Simulation summary

[r2SCAN on HSE06 geometries] zinc-blende gallium(III) arsenide, (As_{Ga}–H_{i}) defect complex, charge 0, spin 1/2, about C3v symmetry, nucleus: As with 1 H at 1.56 Å and 3 As at 2.52 Å, part of the defect, 2.52 Å from the atom with the most spin (remark: this charge is never the stable one): CQ(⁷⁵As) = -71.6 MHz, site spin magnetisation (Voronoi-cell integration) = 0.084 electrons